{"formula": "gas-phase reaction InMeF2 → InF2 + Me", "xc": "a collision-limit estimate on ωB97M(2)//PBE0-D3(BJ)", "remark": "not checked against measurements", "upper bound on log10(k∞/s⁻¹) at 200 °C": -11.7, "upper bound on log10(k∞/s⁻¹) at 300 °C": -6.4, "upper bound on log10(k∞/s⁻¹) at 400 °C": -2.8}
{"formula": "gas-phase reaction SiCl3(hmds) → SiCl3 + hmds", "case": "hmds: bis(trimethylsilyl)amido", "xc": "a collision-limit estimate on r2SCAN-D4//PBE0-D3(BJ)", "remark": "not checked against measurements", "upper bound on log10(k∞/s⁻¹) at 200 °C": -26.0, "upper bound on log10(k∞/s⁻¹) at 300 °C": -17.7, "upper bound on log10(k∞/s⁻¹) at 400 °C": -11.9}